Computed values

the transition state of the gas-phase protolysis V(N(CH3)2)4 + HCOOH → V(N(CH3)2)3(HCOO) + HN(CH3)2, doublet path | ωB97X-D3(BJ) | breaking V–N bond length 1.95 Å | Mayer bond index of the breaking V···N bond 0.71 | breaking H–O bond length 1.09 Å | Mayer bond index of the breaking H···O bond 0.75 | interatomic distance R(V-O) of the incipient bond 2.94 Å | MBO of the forming V–O bond 0.14
amorphous In-Zn-O with In:Zn = 1:3, Zn atom (bonded to 4 O; 3.40 Å from the defect) at an O vacancy with one H 2.2 Å away (charge -1; as H on metal; the missing O was bonded to 1 In and 3 Zn; the metals nearest to the vacant site are Zn at 1.6 Å, In at 1.9 Å, Zn at 2.1 Å, Zn at 2.2 Å and Zn at 3.2 Å) | DFT-r2SCAN (remark: not checked against measurements; a learned potential made the glass; the structure isn't a minimum in HSE06; it may ionize in a larger cell; metals trap two of the electrons, and in HSE06 such forms are almost never as stable as charge +1; without the cell's charged background, about 0.2 eV higher per unit of positive charge; with the core hole its sign may differ) | initial-state chemical shift of the Zn 1s binding energy from its mean in the defect-free film -0.55 eV | initial-state contribution to the Zn 1s binding energy shift, referenced to the same atom with no defect present 0.01 eV
Ge(100) 2×1 with both atoms of every dimer bearing one H, after 1.6 HCl per nm² have adsorbed, removal of one surface atom as GeCl2(g), A = 1.28 nm² per surface cell | HSE06//r2SCAN+rVV10 (remark: not checked against measurements; a rebuilt layer, which a real surface needn't reach; an upper bound) | E_removal (easiest site found, any ligands from the surface) 3.20 eV
Ta-substituted ZrSi2(021) (Si-terminated, one Si → Ta, site depth 5.3 Å), axis convention c < a < b, Ta does not stay on the substitutional site | rev-vdW-DF2 | Ta height above the topmost atoms of the clean surface -4.43 Å | Ta offset from the lattice site 0.86 Å | shortest Ta–Si distance 2.47 Å | shortest Ta–Zr distance 2.76 Å | AIM atomic charge q_Ta 0.34 e | Δr_max (host atoms) 0.30 Å
near-interface Si dangling bond with three C neighbours in SiO2 on the polar 4H-SiC surfaces, 0.8 Å into the 4H-SiC from interface 1, the Si face, (0001), of 4H-SiC against SiO2, total charge 0, reaction: Si-H + H′2 → Si-H′ + HH′ | DFT-r2SCAN (remark: one path at one site in one model; an end point may not be fully relaxed; the reactants have a lower arrangement; the same calculation in HSE06 missed its lab check) | initial-state energy relative to the isolated neutral passivated site and gas-phase H2 0.13 eV
pristine titanium (0001) substrate, surface Ti atom (bonded to 9 Ti, and to S of the adsorbate; 0.2 Å above the adsorbate-free surface's top heavy atom; one of 2 alike) beside reacted EtSH (split into C2H5S (on Ti) and H (on Ti)), θ = 0.84 nm⁻² | r2SCAN+rVV10 (remark: other products may be lower) | minimum Ti–Ti bond length 2.84 Å | max. Ti-Ti bond distance 3.06 Å | Ti–S(ads) bond length 2.71 Å
2×2 adatom structure of clean Si(111), reaction Si3H8(g) → Si3H7* + H* (dissociative adsorption; Si3H7 goes to the Si rest atom and H to the Si adatom) at an adatom and the nearest rest atom (bare Si and bare Si), lateral cell area of 1.54 nm² | RPBE//r2SCAN+rVV10 (remark: r2SCAN+rVV10 missed its lab check on barriers; a lower path may exist) | transition-state energy relative to the adsorbed state 0.77 eV | E_TS − E(separated reactants) 1.02 eV | energy barrier of the reverse step 2.20 eV | energetic span of the reaction path (largest rise from any state to a later one) 1.02 eV
reactant complex of the gas-phase ligand exchange Ir(EtCp)(CO)2 + AlH3 → IrH(CO)2 + AlH2(EtCp), spin multiplicity 1 | ωB97X-D3(BJ) | Ir–C distance (bond broken in the reaction) 2.22 Å | Ir-C Mayer bond order (bond broken by the reaction) 1.83 | Al–H distance (bond broken in the reaction) 1.61 Å | Al-H Mayer bond order (bond broken by the reaction) 0.91 | distance between the Ir and H atoms that become bonded in the reaction 3.34 Å | Mayer bond index of the Ir-H bond that the reaction creates 0.02
rearranged form of amorphous Si3N4 with NH2 and NH, after adsorbing 3.4 HCl per nm², removal of one surface atom as NH3(g), 1.16 nm² cell | r2SCAN+rVV10 (remark: not checked against measurements; a rebuilt layer, which a real surface needn't reach; an upper bound; one patch of a glass that a learned potential made; the starting surface has a lower form) | E_removal (easiest site found, any ligands from the surface) 1.35 eV
interstitial F near the interface of amorphous Al2O3 on amorphous InGaZn4O7, 3.7 Å into the amorphous Al2O3 from interface 1, bonded to 1 Al at charge +1, bonded to 2 Al at charge -1 | DFT-HSE06 (remark: one site in one model; a metastable level; includes a wider rearrangement of the stack; involves a charge at which the stack's own anions bond to each other; the defect moves or rebonds away from this site; its depth differs with its charge; this method missed its lab check; includes rebonding) | ΔQ (+1/0) 22.0 amu^½ Å
gas-phase dissociative electron attachment e⁻ + VCpF → VF⁻ + Cp | ωB97M-V//ωB97X-D3(BJ) (remark: not checked against measurements) | thermodynamic threshold energy at 0 K 3.62 eV
amorphous In-Zn oxide (In:Zn = 1:2), Zn atom (bonded to 4 O at 1.90 to 2.05 Å), defect-free, quenched sample 6 | DFT-r2SCAN (remark: such values missed their lab check; a learned potential made the glass) | ⁶⁷Zn quadrupolar coupling constant C_Q -20.0 MHz | electric field gradient asymmetry parameter 0.39
electron-impact cleavage of gaseous [MgBr2]2 into the monomer cation MgBr2⁺, a neutral MgBr2 monomer and 2 outgoing electrons | CCSD(T)//ωB97X-D3(BJ) (remark: not checked against measurements) | thermodynamic threshold energy at 0 K 12.17 eV
Ni(CO)2(OH2)⁺ + CO + 2e⁻ channel in electron ionization of gas-phase Ni(CO)3(OH2) | CCSD(T)//ωB97X-D3(BJ) (remark: not checked against measurements; a large triples correction) | thermodynamic threshold energy at 0 K 8.30 eV
the gas-phase ligand exchange SiCl(CH3)3 + GeH4 → SiH(CH3)3 + GeH3Cl | transition-state theory with Eckart tunneling on r2SCAN-D4//ωB97X-D3(BJ) (remark: not checked against measurements) | log₁₀ of the rate coefficient in cm³ molecule⁻¹ s⁻¹ at 100 °C in the high-pressure limit -41.9 | log₁₀ of the rate coefficient in cm³ molecule⁻¹ s⁻¹ at 200 °C in the high-pressure limit -35.7 | log₁₀ of the rate coefficient in cm³ molecule⁻¹ s⁻¹ at 300 °C in the high-pressure limit -31.7 | log₁₀ of the rate coefficient in cm³ molecule⁻¹ s⁻¹ at 400 °C in the high-pressure limit -28.9
sinoite (Si2N2O), substitutional bismuth impurity at the silicon site, charge -2, spin 1/2, about C1 symmetry, nucleus: N with 2 Si at 1.67 to 1.68 Å and 1 Bi at 2.24 Å, 2.24 Å from the atom with the most spin | DD-PBE0 on HSE06 geometries (remark: this charge is never the stable one) | ¹⁴N isotropic hyperfine coupling constant 8.41 MHz | dipolar hyperfine coupling T of ¹⁴N (A∥ = A_iso + 2T) 1.72 MHz | C_Q(¹⁴N) -2.31 MHz | spin-up minus spin-down electron count in the atom's Voronoi cell 0.041 electrons
outward migration of hydrogen at Mo(111), θ_H = 15.5 nm⁻² (8 atoms/cell), least-bound atom, IS: lowest minimum at depth 2.15–4.3 Å, FS: lowest subsurface minimum at depth ≤ 2.15 Å, rest of the adlayer still adsorbed | RPBE on rescaled rev-vdW-DF2 geometries (remark: not checked against measurements; the saddle leads to a state with another adatom moved) | E_a (overall, without ZPE) 0.24 eV
amorphous-phase HfSiO4, reaction Si-O + CH3OH → Si-OCH3 + H-O of one molecule with one Si-O bond, attack on Si with 4 O ligands, at one bond of length 1.6 Å selected for a low TS, leaving O attached to 1 Si and 1 Hf at 151° relative to the bond | r2SCAN+rVV10 (remark: a learned potential made the glass) | calculated Γ-point band gap of the cell before the molecule is introduced 4.79 eV | calculated reactant-state energy gap of the cell at the Gamma point (molecule alongside) 4.84 eV
B1 MgO, substitutional technetium impurity at the magnesium site, charge 0, spin 1/2, about D4h symmetry, nucleus: O with 5 Mg at 2.03 to 2.09 Å and 1 Tc at 2.21 Å, 2.21 Å from the atom with the most spin, mean of 2 alike | DFT-HSE06 | a_iso(¹⁷O) 0.75 MHz | anisotropic ¹⁷O hyperfine coupling constant b (A∥ = a + 2b) -0.02 MHz | eQV_zz/h at the ¹⁷O nucleus -2.40 MHz | asymmetry parameter η 0.00 | spin-up minus spin-down electron count in the atom's Voronoi cell -0.004 electrons | p contribution to the site's PAW-sphere spin magnetisation -0.005 electrons
tetragonal SrTiO3, substitutional technetium impurity at the titanium site, M_tot = 0 μ_B at q = +3, M_tot = 1 μ_B at q = +2 | DD-r2SCAN + one-dimensional multiphonon theory with HSE06 coupling (remark: the carrier changes its orbital on the way; depends on the cell's size; may include a distortion of the host itself; other routes probably dominate; such values missed their lab check badly, and real capture can be far faster) | direct nonradiative multiphonon hole capture cross section at T = 300 K, initial charge state +2 8.1e-18 cm²
the reaction Ru(EtCp)2(g) + Al(C2H5)3(g) → RuAl(s) + 7/2 CH3CCH(g) + 19/4 C2H4(g) | optB88-vdW//rev-vdW-DF2 (remark: this method missed its lab check, putting depositions too far uphill) | ΔE_el for the reaction 8.08 eV | free energy change of the reaction at 200 °C, 1 bar of each gas 2.55 eV | free energy change of the reaction at 300 °C, 1 bar of each gas 1.52 eV | free energy change of the reaction at 400 °C, 1 bar of each gas 0.49 eV
TiN(001)/a-Ta2O5/TiN(001) stack with 5.2 excess O nm⁻² and an interstitial N, N = 8.6×10¹³ cm⁻², 0.8 Å from the electrode's outermost plane at interface 1 | LAK (remark: one site in one model; not checked against measurements) | E_f(E_F,electrode) relative to molecular N2 2.00 eV
MoC [P-6m2], fluorine interstitial defect, lowest-energy site, F referenced to gas-phase F2 | r2SCAN+rVV10 on rescaled r2SCAN geometries (remark: not checked against measurements) | energy of solution ΔE_sol (ZPE not included) 1.92 eV | heat of solution with the ZPE correction calculated in r2SCAN 2.00 eV
zircon-type ZrSiO4, complex formed by a vacancy on the zirconium sublattice and a hydrogen interstitial defect, charge -3, atom: Zr with 8 O at 1.98 to 2.44 Å, 3.5 Å from the defect | HSE06 ΔSCF on r2SCAN geometries (remark: such values missed their lab check, which had only other elements) | Zr 3d BE shift vs. pristine crystal -1.21 eV
clean anatase TiO2(101), reaction SiCl4 → SiCl3* + Cl* (dissociative adsorption), lateral cell size 1.16 nm² | r2SCAN+rVV10 | change in the outward cell dipole on forming the adsorbed products, relative to the surface before the step -0.12 e Å
slab of Pca2_1 Hf0.5Zr0.5O2(111) in contact on both sides with the (111) surface of short-circuited platinum electrodes, 6 cation planes thick, ordered alloy, fcc Pt strained to fit the film, abrupt single-domain model, polarization counted from cubic fluorite, with La in place of all the outermost cations and 1/2 O removed for each outermost cation at its top interface, polarized toward the top interface, planes counted from the interface that the polarization points away from | r2SCAN+rVV10 (remark: not checked against measurements; an electrode reconstructed) | DOS(E_F) of cation plane 1 0.030 per eV per cation | DOS(E_F) of cation plane 2 0.0020 per eV per cation | DOS(E_F) of cation plane 3 0.00011 per eV per cation | DOS(E_F) of cation plane 4 9.3e-05 per eV per cation | DOS(E_F) of cation plane 5 0.0010 per eV per cation | DOS(E_F) of cation plane 6 0.043 per eV per cation
Q³ α-cristobalite SiO2(101) surface (4.9 SiOH nm⁻²), band of the O-H stretch of OH bonded to Ga (one mode per cell) at the reacting site after the step Ga-O-H* + HfCl4 → Ga-O-HfCl3* + HCl (earlier: GaMe3 binds at O-H and loses Me as CH4, then H2O replaces the grafted group's Me with OH, releasing CH4 (twice)), A_cell = 1.6 nm² | DFT-PBEsol (remark: such values missed their lab check in r2SCAN+rVV10; another conformer than in r2SCAN+rVV10; the product may have lower forms) | wave number (harmonic) 3734 cm-1
shorted capacitor of polar (Pca21) Hf0.5Zr0.5O2 (001) on Ti-ended TiN(111) and under Au(111), 8 cation planes thick, ordered alloy, rock-salt TiN and fcc Au strained to fit the film, abrupt single-domain model, polarization counted from cubic fluorite | PBEsol on r2SCAN+rVV10 geometries (remark: not checked against measurements; an electrode reconstructed) | change in mean electron barrier of both interfaces on polarization reversal (P_up − P_down) 0.91 eV | E_up − E_down per unit area -1.62 J m-2
oxidative attack of peracetic acid on the Si–Ge bond of Si(OH)3–Ge(GeH3)3 (a cluster mimicking SiGe) in aqueous medium, stepwise oxidation mechanism, 3 additional explicit waters, etchant concentration 1 mol/L | ωB97M-V/SMD//B3LYP-D4 (remark: this method missed its lab check; ωB97M-V's barriers for Ge and SiGe are far above those from measured etch rates) | gas-phase ΔE_el part of the activation Gibbs energy at 25 °C -2.4 kJ mol⁻¹ | implicit solvation contribution to the free energy barrier at 25 °C 4.7 kJ mol⁻¹ | ΔZPVE term in ΔG‡ (25 °C) 7.0 kJ mol⁻¹ | thermal enthalpy contribution to ΔG‡ at 25 °C -1.5 kJ mol⁻¹ | entropy term (-TΔS) of the free energy barrier at 25 °C 60.5 kJ mol⁻¹
F-43m GaP with [Si_Ga] = 1.5×10²¹ cm⁻³ (6.25% of Ga sites), neutral dopants in a periodic supercell, undoped r2SCAN lattice parameters, without SOC | DFT-r2SCAN (remark: not checked against measurements; the sampled k-points may miss some valleys) | Fermi level position above the CBM 0.288 eV
Cl segregated to the Σ3 (112)[1-10] coherent twin STGB in body-centred cubic W, substitutional solute on the W site, 1.36 atoms nm⁻² | r2SCAN + Landauer transport (remark: this method missed its lab check on pure metals' clean boundaries; may not be converged) | change in specific resistance relative to the clean grain boundary 0.275 fΩ m² | specific resistance 1.27 fΩ m² | 1 − T̄ (T̄ = mean electron transmission probability) 51.6 % | areal Landauer conductance 0.4060 ×10¹⁵ S/m²
baddeleyite-type HfO2, complex formed by a substitutional indium impurity at the hafnium site and a substitutional titanium impurity at the hafnium site, charge -1, atom: O with 1 Ti at 1.83 Å, 1 Hf at 2.16 Å and 1 In at 2.17 Å, 1.8 Å from the defect | DFT-r2SCAN | ground-state q_Bader(O) -1.19 e | Bader charge difference Δq of O (defective minus pristine crystal) 0.10 e